Calculated properties

HfTiN2 (space group P4/mmm), neutral Hf-on-Ti antisite, 32-atom cell | DFT (PBEsol) | density of states within about 0.4 eV of the Fermi energy 0.361 states/eV per atom
PbSnTe2 (space group R-3m) | DFT (PBE) | theoretical minimum direct band gap 0.207 eV
rutile O2V (space group P4_2/mnm) | DFT (PBEsol) | unit cell dimension a 4.538 Å | length of lattice vector c 2.804 Å | calculated density 4.769 g cm⁻³ | mean nearest-neighbour distance 1.905 Å | closest atom–atom distance 1.905 Å; vs experiment: a = 4.54 Å (rutile, X-ray diffraction), density = 4.65 g/cm³ (C4 (rutile type))
CdTe (space group I-4m2), In substituting for Cd, under +0.75% of biaxial strain in the (001) plane, 1 in 16 | DFT (PBEsol) | substitution energy E_sub 0.8 eV